Calculations on Ca2 Cu1 O3 [Immm] with r2SCAN yield a cohesive energy of 5.18 eV per atom.

Calculations on Rh1 Sn2 [I4/mcm] with r2SCAN+rVV10 yield a cohesive energy of 4.65 eV per atom.

Calculations on full-Heusler Ni2NbGa with r2SCAN yield a cohesive energy of 4.98 eV per atom.

With r2SCAN, we obtain for O1 Se1 Th1 [P4/nmm] a cohesive energy of 6.99 eV per atom.

With r2SCAN+rVV10, we obtain for zincochromite (ZnCr2O4) a cohesive energy of 5.26 eV per atom.

With r2SCAN+rVV10, we obtain for vacancy-ordered double perovskite Cs2SnBr6 a cohesive energy of 3.01 eV per atom.

With r2SCAN, we obtain for hauerite (MnS2) a cohesive energy of 3.75 eV per atom.

Calculations on zero-dimensional perovskite Cs4PbBr6 [R-3c] with r2SCAN yield a cohesive energy of 3.04 eV per atom.

Calculations on Mn2ZnAs2 [P-3m1] with r2SCAN yield a cohesive energy of 3.05 eV per atom.

With r2SCAN+rVV10, we obtain for Heusler Rh2MnGe a cohesive energy of 5.39 eV per atom.

With r2SCAN, we obtain for Si3 U1 [Pm-3m] a cohesive energy of 5.17 eV per atom.

With r2SCAN, we obtain for C1 Cr2 Ga1 [P63/mmc] a cohesive energy of 4.45 eV per atom.

With r2SCAN, we obtain for Au1 Si3 Sr1 [I4mm] a cohesive energy of 4.21 eV per atom.

As measured, NiO (Fm-3m) has a cohesive energy of 915 kJ/mol, or 4.74 eV per atom (heats of formation). Calculations on NiO [Fm-3m] (on the r2SCAN+U structure) with RPA yield a cohesive energy of 4.48 eV per atom.

With r2SCAN, we obtain for olivine LiNiPO4 a cohesive energy of 5.17 eV per atom.

Calculations on Ag5 Cs1 Te3 [P42/mnm] with r2SCAN yield a cohesive energy of 2.79 eV per atom.

Experiment gives Nb (Im-3m) a cohesive energy of 7.57 eV per atom (0 K). With r2SCAN, we obtain for Nb a cohesive energy of 6.41 eV per atom.

With r2SCAN, we obtain for monoclinic Cu2GeS3 a cohesive energy of 3.83 eV per atom.

Calculations on Na2 O3 Si1 [Cmc21] with r2SCAN+rVV10 yield a cohesive energy of 5.19 eV per atom.

Calculations on As2 Cd3 [I41/acd] with r2SCAN yield a cohesive energy of 1.97 eV per atom.

With r2SCAN+rVV10, we obtain for MgZn2-type GdRu2 a cohesive energy of 6.14 eV per atom.

Calculations on In1 K1 S2 [C2/c] with r2SCAN yield a cohesive energy of 3.46 eV per atom.

Calculations on cubic CeO2 with r2SCAN yield a cohesive energy of 6.94 eV per atom.

With diffusion Monte Carlo, we obtain for thenardite-type Ag2SO4 (at the r2SCAN geometry) a cohesive energy of 3.78 eV per atom.

With r2SCAN+rVV10, we obtain for Bi4 Ge1 Te7 [P-3m1] a cohesive energy of 2.87 eV per atom.

Calculations on F4 Mg1 Sr1 [P21] with r2SCAN+rVV10 yield a cohesive energy of 5.28 eV per atom.

Calculations on m-GaTe with r2SCAN+rVV10 yield a cohesive energy of 3.18 eV per atom.

With r2SCAN, we obtain for B33 HfPt [Cmcm] a cohesive energy of 7.24 eV per atom.

In the lab, Ir1 S2 (Pnma) shows a cohesive energy of 4.77 eV per atom. With r2SCAN, we obtain for Ir1 S2 [Pnma] a cohesive energy of 4.86 eV per atom.

Calculations on CsCl-type YRh with r2SCAN+rVV10 yield a cohesive energy of 5.95 eV per atom.

Calculations on Bi6 Cu3 I1 S10 [Pnma] with r2SCAN yield a cohesive energy of 3.20 eV per atom.

Calculations on In2 Na2 S6 Si1 [Cc] with r2SCAN+rVV10 yield a cohesive energy of 3.82 eV per atom.